Computed values

a Ga vacancy near the interface of Al2O3 on In0.5Ga0.5As(110), 9.1 Å into the In0.5Ga0.5As from interface 2, the lower (110) face of In0.5Ga0.5As against Al2O3, at a site bonded to 4 As; hybrid DFT (HSE06) (remark: one site in one model; one charge is only metastable; the defect moves or rebonds away from this site; this method missed its lab check); vertical trap level above EV of In₀.₅Ga₀.₅As, charge state +1 → 0 1.24 eV; lattice relaxation energy following the vertical +1 → 0 transition 0.42 eV; vertical trap level above EV of In₀.₅Ga₀.₅As, charge state 0 → +1 0.41 eV; lattice relaxation energy following the vertical 0 → +1 transition 0.41 eV; ΔQ (+1/0) 7.7 amu^½ Å